First-principles data

formula & symmetry & functional & calculated band gap [eV] \\
\hline
Ge6HfSe8 & R-3, #148 & DFT-r2SCAN & 1.31 \\